DFT results

We ran HSE06 on an N vacancy with added O near the interface of Al2O3 on Al0.25Ga0.75N(0001) (1.5 Å into the Al0.25Ga0.75N from interface 1, the Ga face, (0001), of Al0.25Ga0.75N against Al2O3) (remark: one site in one model; the defect moves or rebonds away from this site; not checked against measurements) and found that its energy of reaction for passivation, with the atomic chemical potential fixed by O2 molecules and EF at the centre of the Al0.25Ga0.75N band gap (negative if energy is released) is -4.56 eV and its passivation reaction energy (negative if exothermic) from H2O, releasing H2 (Fermi level at mid-gap of Al0.25Ga0.75N) is -1.94 eV.

We ran HISS on the O-decorated V_S near the interface between amorphous HfO2 and monolayer MoS2 (1.5 Å into the monolayer MoS2 from interface 1) (remark: one site in one model; not checked against measurements) and found that its passivation ΔE referenced to molecular O2, midgap Fermi level of single-layer MoS2, negative if exothermic is -4.10 eV and its passivation reaction energy (negative if exothermic) from H2O, releasing H2 (Fermi level at mid-gap of monolayer MoS2) is -1.34 eV.

When a Si dangling bond (backed by two Si and one O) with added O near the interface of Al2O3 on Si(001) (0.6 Å into the Si from interface 2, the lower (001) face of Si against Al2O3) is calculated with HSE06 (remark: one site in one model; the site was built around H, so may be tight; a lower structure may be missing; the passivant also bonds to other atoms; not checked against measurements), the passivation reaction energy ΔEr (products minus reactants, O2 molecules as the atom reservoir, EF at mid-gap of Si) is -4.81 eV and the passivation reaction energy (negative if exothermic) from H2O, releasing H2, Fermi level at mid-gap of Si is -2.20 eV.

We ran r²SCAN on a Ga dangling bond with three N back-bonds plus an added O atom near the interface between Al2SiO5 and GaN(0001) (0.8 Å into the GaN from interface 1, the Ga face, (0001), of GaN against Al2SiO5) (remark: one site in one model; the site was built around H, so may be tight; a lower structure may be missing; the passivant also bonds to other atoms; includes a wider rearrangement of the stack; not checked against measurements) and found that its energy of reaction for passivation, with the atomic chemical potential fixed by O2 molecules and EF at the centre of the GaN band gap (negative if energy is released) is -1.08 eV and its passivation reaction energy (negative if exothermic) from H2O, releasing H2 (Fermi level at mid-gap of GaN) is 1.40 eV.